Calculated properties

Al(CH3)2Cl(ads) on (Al,Ir)-terminated IrAl(110) with CH3(ads) already present at 7.8 nm⁻², in-plane cell area 1.02 nm²; optB88-vdW//rev-vdW-DF2 (remark: the same calculation in rev-vdW-DF2 missed its lab check on clean surfaces; it binds differently on the clean surface); adsorption energy relative to that on the clean surface (positive = destabilized): 1.18 eV
gallium zinc oxide (amorphous, 1 Ga per 2 Zn), H on metal at interstitial H (charge -1); DFT-r2SCAN (remark: such values missed their lab check, which had only other elements; a learned potential made the glass; some sites include a lasting rearrangement of the glass; most sites probably have a lower form); ²H quadrupole coupling constant magnitude C_Q averaged over the 16 sites where the ²H bonds to 2 Zn: 0.062 MHz
BP:O (F-43m, [O] = 2.7×10²¹ cm⁻³, 6.25% of the P sublattice), periodically repeated neutral impurity with 3m point symmetry, at the pure host's r2SCAN lattice constants, SOC not included; HSE06 on r2SCAN geometries (remark: not checked against measurements); root-mean-square matrix element for electron scattering by dopants, multiplied by the cell volume, at wavevector transfer 1.39 Å⁻¹ and 0.10 eV from the band edge: 10 eV Å³
dissociation of adsorbed SiH3Cl into SiH3* and Cl* on the Co/Si-terminated (100) surface of CoSi at a Cl precoverage of 8.5 nm⁻², in-plane cell area 1.17 nm²; optB88-vdW//rev-vdW-DF2 (remark: the same calculation in rev-vdW-DF2 missed its lab check on clean surfaces' barriers; the saddle has no imaginary mode on a rigid slab; the layer rearranges into a higher form than its reference, and a lower one may exist); TS energy vs. gas-phase reactant: 3.31 eV
corundum-type Ga2O3, interstitial Ni atom, 1 × 10^20 defects per cm^3, each with charge +2 and 2 unpaired electrons, no scattering by free carriers, mean over crystal directions; r2SCAN + T-matrix and Boltzmann transport (remark: this method missed its lab check on dopants that give free carriers; the defect's scattering is probably a little low; leaves out scattering by the defect's spin or reorientation); reduction in lattice thermal conductivity at 300 K: 18 %; excess thermal resistivity at 300 K: 13 m K/kW
hydroxylated (-111) surface of monoclinic HfO2 with 2.3 terminal and 2.3 bridging OH groups per nm², surface O atom (bonded to H and Hf, and to Si of the adsorbate; donating an H bond to O; 0.1 Å below the adsorbate-free surface's top heavy atom) beside intact adsorbed SiBr4, surface coverage 0.76 nm⁻²; r2SCAN on r2SCAN+rVV10 geometries (remark: partly dissociated, with a bond stretched by over 18%; at best metastable, as a reacted form is lower); ground-state partial charge on O from Bader analysis: -1.45 e; Q_Bader of O (final state, incl. core-hole charge): -1.08 e
hydroxylated α-Al2O3(0001) with 15.3 bridging OH/nm², reaction O-AlEt2* + O3 → O-AlEt(OOOEt)* (oxidant's insertion; following O-H* + AlEt3 → O-AlEt2* + C2H6; the grafted Al is bonded to one O and one OH of the surface), A = 1.37 nm² per surface cell; HSE06-D3(BJ)//r2SCAN+rVV10 (remark: not checked against measurements; an electron probably moves on adsorption; the surface has already gained unpaired spins); adsorption energy prior to reaction, negative for binding: -1.48 eV
GaAs, interstitial Si atom, lowest-energy state along the hop path; DFT-PBEsol (remark: a rival form or path lies close; the same calculation in r2SCAN missed its lab check); relaxation volume in charge state 0: 24.8 Å³
otherwise H-saturated Ge(001)(2×1), reaction Ge2H6(g) → GeH3* + GeH3* (dissociative adsorption; GeH3 goes to the Ge atom and GeH3 to the P atom) at the two atoms of one dimer (bare Ge and bare P), A = 2.56 nm² per surface cell; r2SCAN+rVV10; TS distance between the two Ge atoms that become bonded: 2.54 Å; TS distance between the Ge and P atoms that become bonded: 3.64 Å; R(Ge-Ge) in the transition-state geometry, bond broken: 2.69 Å; lower bound on the size of the imaginary frequency along the reaction coordinate at the TS: 90 1/cm
ordered AlSb0.75As0.25 (P-43m, cubic), interstitial Si atom, alloy with ordered site occupancies; r2SCAN+rVV10 with HSE06 band edges (remark: a lower state may be missing); ZPL position for hole capture by a center of charge 0: 0.82 eV; Franck–Condon relaxation energy on hole trapping by the 0 charge state: 0.26 eV; emission FWHM at 300 K for hole capture in charge state 0: 0.28 eV
4H-SiC, interstitial O atom paired with a C interstitial, 4H polytype, charge -1, Cs symmetry, local vibrational mode: the 5th highest of 5 found about its light atoms, in a phonon gap; DFT-r2SCAN; kinetic energy fraction of the mode localized on a Si neighbor at 1.92 Å from the defect O: 0.16; proportion of the vibrational mode's kinetic energy localised on the carbon of the defect: 0.12; modal kinetic energy fraction (one C at 1.41 Å from the defect C): 0.10; mode kinetic energy fraction on the larger contributor of 2 nearby C atoms: 0.09; normalised kinetic energy distribution (KED) weight of the C atom contributing less to the mode out of 2 nearby: 0.07; proportion of the vibrational mode's kinetic energy localised on the oxygen of the defect: 0.07
aqueous-phase silicon–nitrogen bond hydrolysis assisted by H3PO4 in silicon nitride modeled as the Si(NH2)F2-NH2 cluster, 3 extra explicit H2O, [etchant] = 1 M, associative pathway; r2SCAN-D4/SMD//B3LYP-D4 (remark: this method missed its lab check); G(first intermediate, adduct) − G(separated reactants) at 25 °C: -34.1 kJ/mol
Ge(100)-(2×1), with one SH and one H on each dimer, and every SH on the same side of the row, band of the S-H stretch of SH bonded to Ge (one mode per cell), 1.3 nm² cell; r2SCAN+rVV10 (remark: not checked against measurements); surface-normal component of the infrared intensity per cell: 0.0 km/mol
GaN(0001) with θ(OH) = 0.75 and θ(H2O) = 0.25 per top-layer Ga atom, reaction O-H* + AlMe3 → O-AlMe2* + CH4 (first ligand exchange), A = 1.05 nm² per surface cell; r2SCAN+rVV10 (remark: not checked against measurements; the polar slab has an unscreened field); E(separated products) − E(separated reactants): -2.88 eV; E(separated products, best site found) − E(separated reactants): -3.00 eV; E(adsorbed products) − E(separated reactants), before desorption: -3.07 eV; energy cost of desorbing the gaseous product from the surface: 0.19 eV
regular In-O bond near the interface of Al2O3-covered In0.5Ga0.5As(001) (cation-terminated), 0.5 Å into the amorphous Al2O3 from interface 1, the upper cation-terminated (001) face of In0.5Ga0.5As against Al2O3, total charge 0, reaction: In-O + H2O → In-OH + H-O; DFT-HSE06 (remark: one path at one site in one model; the products have a lower arrangement; not checked against measurements); final-state energy relative to the isolated neutral site and gas-phase H2O: 0.40 eV
amorphous InGaZnO4 (quenching rate = 270 K/ps) with one O atom replaced by Cl, at an O site with original Zn–O bonds of 1.87 and 1.98 Å and In–O bonds of 2.08 and 2.22 Å; DFT-r2SCAN (remark: a learned potential made the glass; not checked against measurements; one site in one model; includes a lasting rearrangement of the glass); reaction energy Er for occupying the vacant O site from ½Cl2 (charge state going from 0 to +1, electron chemical potential at the CBM, negative if downhill): -3.45 eV; reaction energy Er for occupying the vacant O site from ½Cl2 (charge state going from +2 to +1, electron chemical potential at the CBM, negative if downhill): -3.62 eV